DFT results

Formula; Symmetry; Case; Theory; Remark; Maximum displacement of a host atom from its unrelaxed position [Å]
YSc3C2S2; P3m1; neutral interstitial carbon (C(i)), 32 atoms per supercell; r2SCAN; -; 0.617
Au9AgIn2; P4/mmm; neutral Ag interstitial, 24-atom cell; r2SCAN; -; 1.068
MoZnInF6; P312; neutral interstitial indium (In(i)), 27 atoms per supercell; PBEsol; -; 3.055
Mg2FeO4; I41/amd; neutral O vacancy, 28-atom cell; r2SCAN; -; 1.015
KBa3Nb4O12; P4/mmm; neutral Nb interstitial, 40-atom cell; r2SCAN; -; 0.468
In8Te4Se3S; P3m1; neutral interstitial sulfur (S(i)), 48 atoms per supercell; rVV10; -; 0.825
ZrNb2N3; R32; neutral C interstitial, 48-atom cell; r2SCAN; -; 0.673
La2AsSe; R-3m; neutral O interstitial, 28-atom cell; r2SCAN; -; 0.298
Li2MgCdBi2; P-4m2; neutral interstitial lithium (Li(i)), 24 atoms per supercell; r2SCAN; -; 0.135
Zr2Cu2Ga3; P2_1/m; neutral interstitial gallium (Ga(i)), 28 atoms per supercell; r2SCAN; -; 1.661
CsNa2Bi; R-3m; neutral argon interstitial (Ar(i)), 32 atoms per supercell; r2SCAN; -; 0.872
IrPd3; I4/mmm; neutral oxygen interstitial (O(i)), 32 atoms per supercell; r2SCAN; -; 0.313
BaO2F; R3m; neutral F interstitial, 32-atom cell; r2SCAN; -; 2.262
Y3O; P6_322; neutral carbon interstitial (C(i)), 24 atoms per supercell; r2SCAN; -; 0.107
Sn2GeSi; Cm; neutral oxygen interstitial (O(i)), 24 atoms per supercell; PBEsol; -; 0.656
W3Mo; P4/mmm; neutral carbon interstitial (C(i)), 32 atoms per supercell; r2SCAN; -; 0.352
Rb2MnSe2; Ibam; neutral interstitial rubidium (Rb(i)), 30 atoms per supercell; r2SCAN; not the ground state; 0.568
Sr4MoAlO8; Cmmm; neutral interstitial molybdenum (Mo(i)), 28 atoms per supercell; r2SCAN; -; 0.650
CsHF; C2/m; neutral F vacancy, 24-atom cell; PBEsol; -; 0.671
Sr2Ti2O5; P4/mmm; neutral carbon interstitial (C(i)), 36 atoms per supercell; r2SCAN; -; 0.208
ScIn2AlN4; Amm2; neutral interstitial indium (In(i)), 32 atoms per supercell; r2SCAN; -; 2.224
SrHfCu4Al2; P-6m2; neutral interstitial strontium (Sr(i)), 32 atoms per supercell; r2SCAN; -; 0.381
Ni5GaSe8; I-4m2; neutral interstitial nickel (Ni(i)), 28 atoms per supercell; r2SCAN; -; 0.232
LaAu4Ga3; P4/mmm; neutral interstitial gold (Au(i)), 32 atoms per supercell; r2SCAN; -; 0.107
Hf6N5; C2/m; neutral interstitial hafnium (Hf(i)), 33 atoms per supercell; r2SCAN; -; 0.487
Nb3Mo13; Amm2; neutral carbon interstitial (C(i)), 32 atoms per supercell; r2SCAN; -; 0.334
Ni6InSn; P-6m2; neutral carbon interstitial (C(i)), 24 atoms per supercell; r2SCAN; -; 0.080
NbW6Mo5; Immm; neutral hydrogen interstitial (H(i)), 24 atoms per supercell; r2SCAN; -; 0.073
CsRbHgF6; P3m1; neutral oxygen interstitial (O(i)), 27 atoms per supercell; r2SCAN; -; 0.566
hafnium tetraiodide; P-1; neutral hydrogen interstitial (H(i)), 30 atoms per supercell; r2SCAN+D3(BJ); -; 0.296
Ge4Si5C3; P3m1; neutral germanium antisite on the carbon site (Ge(C)) (site 2 of 3), 36 atoms per supercell; r2SCAN; -; 0.322
La6P3As2Bi; C2/m; neutral interstitial bismuth (Bi(i)), 36 atoms per supercell; r2SCAN; -; 2.474